DFT results

Compound  Symmetry  System  Functional  Remark  Result
Ca4LaSe5 (calcium lanthanum selenide)  -  (001)-oriented film, thickness ≈ 15 Å, indexed as {100} in the underlying cubic cell  PBEsol  -  electron work function 2.83 eV
monoclinic IrPS3Se  C2/m  free-standing 2D crystal, 1 monolayer  HISS+SOC  -  computed bandgap 3.15 eV
orthorhombic Sc4Ni8Pt8ZnAu3  Fmm2  -  PET-OMat-S (machine-learned potential)  -  atomic volume 15.2 Å^3/atom
KNa2Sb (potassium sodium antimonide)  -  (110)-oriented film, ~8 Å thick  r²SCAN  -  ionisation energy 3.41 eV
rhombohedral intermetallic Y4PtZn2Al(11-20) surface  R-3m  film thickness 12.4 Å  PET-MAD-S 1.6 (machine-learned potential)  -  surface energy γ 1.11 J m⁻²
tetragonal TaMoO4 (tantalum molybdenum oxide)  I41md  (110) slab, film thickness 9.7 Å  PBEsol  -  electron work function 5.04 eV
baddeleyite-type TiO2  -  -  PBEsol+DMFT  -  largest long-lived d-shell local moment in the paramagnetic state 0.000 μB; maximum instantaneous local moment of a d shell 1.163 μB
tetragonal Al8Si (aluminum silicide)  I4/mmm  (101) slab, film thickness 7.2 Å  HSE06  doubtful  density of states within about 0.2 eV of the Fermi energy 0.407 states/eV per atom
cubic Sr2HfAlO6 (strontium hafnium aluminum oxide)  Fm-3m  -  HSEsol  -  density of states within about 0.4 eV of the Fermi energy 0.368 states/eV per atom
Sc5SiTe4  I4/m  (100) surface, 13.6 Å film  HSE12s  -  density of states within about 0.2 eV of the Fermi energy 0.530 states/eV per atom
orthorhombic intermetallic Zr10Ga2Cd3In  Fmm2  -  PET-OMat-S (machine-learned potential)  -  formation enthalpy -0.22 eV/atom
orthorhombic CaY2Se4 (calcium yttrium selenide)  Imma  bismuth at the selenium position (Bi(Se)) (4-fold site), 1 out of 32  optPBE-vdW  doubtful  computed maximum bandgap in the neighbourhood of the Fermi energy 0.337 eV
Ba2Au3Ga4Ge  P-4m2  neutral Au vacancy (4-fold site), 30-atom cell  r2SCAN+SOC  -  density of states within about 0.4 eV of the Fermi energy 0.442 states/eV per atom
cubic intermetallic HfPdCuIn(110) surface  F-43m  film thickness 11.3 Å  PET-OMAD-S (machine-learned potential)  -  surface energy γ 1.49 J m⁻²
orthorhombic intermetallic Fe3Ni5  Cmmm  copper at the iron position (Cu(Fe)) (next to 4 Fe and 8 Ni), 1 out of 12  r2SCAN+rVV10  doubtful: it includes the strain energy of another functional's geometry  substitution energy 0.29 eV
orthorhombic Ca3Cu2O5 (calcium copper oxide)  Immm  neutral oxygen self-interstitial (O(i)), 50-atom supercell  r²SCAN  -  density of states within about 0.4 eV of the Fermi energy 0.199 states/eV per atom
trigonal intermetallic PdNi3In6(11-20) surface  P3m1  film thickness 6.6 Å  HSE06  doubtful: it includes the strain energy of another functional's geometry  surface energy γ 1.02 J m⁻²
rhombohedral ordered Zr0.5Ti0.5PtSi  R3m  -  r²SCAN  -  formation enthalpy -1.09 eV/atom
cubic intermetallic CaTiIrGa  F-43m  -  PBEsol  -  B0 134 GPa
tetragonal ThP2S6  P42/m  -  r²SCAN  -  formation enthalpy -1.03 eV/atom
tetragonal Zr4NbC4 (zirconium niobium carbide)  I4/m  (001) slab, film thickness 9.3 Å  PBEsol  -  surface energy γ 1.81 J m⁻²
trigonal Nb4V2C3 (niobium vanadium carbide)  P31m  -  r²SCAN  -  atomic volume 13.1 Å^3/atom
orthorhombic Cs2PdH2 (cesium palladium hydride)  Pnnm  (001) slab, film thickness 10.8 Å  PBEsol  -  computed Eg (direct) 1.885 eV
rhombohedral Ti4VC2N3  R3m  tin at the titanium position (Sn(Ti)) (site 1 of 4), 1 out of 16  PBEsol+DMFT  -  largest long-lived d-shell local moment in the paramagnetic state 0.431 μB; maximum instantaneous local moment of a d shell 1.850 μB